First-principles data

* ordered Zr0.5Ti0.5C (space group P4/mmm): DFT-PBE electronic density of states near the Fermi level (within about 0.2 eV) 0.157 states/eV per atom, Fermi velocity averaged over the Fermi surface 5.013 10⁵ m/s
* Ga4TeSe3 (space group P2/m): PBE+D3(BJ) a 6.657 Å, cell parameter along the b axis 3.863 Å, lattice parameter c 16.18 Å, crystallographic density Dx 5.136 g cm⁻³, mean nearest-neighbour (NN) spacing 2.489 Å, conventional unit-cell parameter β 90.82 °
* ordered SnSe1.25S0.75 (space group Cm): PET-OMat-S+D3(BJ) (machine-learned potential) average volume per atom 24.7 Å^3/atom
* AlB2-type hafnium diboride (space group P6/mmm): DFT-PBEsol electronic density of states near the Fermi level (within about 0.4 eV) 0.091 states/eV per atom